Q: What does DFT-LDA give for B3PN2 (Cmc21) (remark: doubtful: it includes the strain energy of another functional's geometry)?
A: The energy of mixing from BN and BP in the P63mc structure is 396.1 meV/atom.